Computed values

Q: What does r²SCAN+rVV10 give for one H2O molecule on free-standing monolayer h-BN with a triangular nine-atom hole (six B and three N) whose 9 rim atoms each carry one H (in its well within the opening)?
A: The calculated E_LUMO − E_HOMO at Γ (96 sheet atoms per periodic cell) is 4.74 eV.

Q: What does HSE06-D3(BJ) on r²SCAN+rVV10 geometries give for one Cl2 molecule on free-standing pristine hexagonal bilayer SiO2 (at the transition state for passing through)?
A: The calculated E_LUMO − E_HOMO at Γ (84 sheet atoms per periodic cell) is 4.18 eV.